Simulation summary

Ga3P2As (space group P3m1), on the lattice of In3P2As by PBE+D3(BJ) -> calculated energy band gap 0.00 eV
brookite titanium dioxide (space group #61), -0.8% biaxial strain in the (010) plane by MACE-MPA-0+D3(BJ) (machine-learned potential) -> E_strained − E_unstrained 1.140 meV/atom, mean biaxial stress (tension positive) -2.095 GPa
YSc2Al2N5 (space group #166) by DFT-PBEsol -> bulk modulus B0 214 GPa
ordered Ge0.625Si0.375 (space group #156), at 2 GPa by DFT-HSE06 -> calculated energy band gap 0.83 eV
FeTeSe (space group #31), -0.75% uniaxial strain along [010] by rSCAN -> calculated smallest valence-to-conduction band gap at the same k-point 0.918 eV
Sc3InBN5 (space group #107) by PET-OMAD-S (machine-learned potential) -> lowest zone-center optical phonon frequency (negative if imaginary) -598.0 cm^-1
VAg3 (space group #221), -0.5% uniaxial strain along [111] by DFT-PBEsol -> density of states within about 0.2 eV of the Fermi energy 0.710 states/eV per atom, average Fermi velocity 3.339 10⁵ m/s, spin polarization P close to the Fermi level 39.37 %, max. atomic spin moment ms 2.982 μ_B
WMoS2Se2 (space group P-6m2) by PET-OMat-S+D3(BJ) (machine-learned potential) -> elastic stiffness c44 17.00 GPa